Q: What does DD-PBE0 on HSE06 geometries give for interstitial Al in diamond cubic Si (Fd-3m) (charge +2, spin 1/2, about Td symmetry, nucleus: Si with 4 Si at 2.35 to 2.36 Å, 9.73 Å from the atom with the most spin, mean of 12 alike)?
A: The N↑ − N↓ in the atom's Voronoi cell is 0.004 electrons.

Q: What does r²SCAN on HSE06 geometries give for the B_{C} defect in 3C-SiC (F-43m, #216) (3C polytype, charge 0, spin 1/2, about C1 symmetry, nucleus: Si with 3 C at 1.89 to 1.90 Å and 1 B at 1.92 Å, 1.92 Å from the atom with the most spin)?
A: The N↑ − N↓ in the atom's Voronoi cell is 0.001 electrons.

Task: estimate the DD-PBE0 on HSE06 geometries result for the F_{O}-Mg_{Si} associate in quartz (SiO2) (P3221, #154) (charge 0, spin 1/2, about C1 symmetry, nucleus: Si with 4 O at 1.59 to 1.67 Å, 1.67 Å from the atom with the most spin) (remark: HSE06, which gave the structure, may spread the hole too far).
Answer: N↑ − N↓ in the atom's Voronoi cell -0.007 electrons

Q: What does DD-PBE0 on HSE06 geometries give for the Si_{Hf}-V_{Hf} associate in baddeleyite-type HfO2 (charge -3, spin 1/2, about C1 symmetry, nucleus: Hf with 7 O at 2.04 to 2.24 Å, 2.21 Å from the atom with the most spin)?
A: The N↑ − N↓ in the atom's Voronoi cell is -0.009 electrons.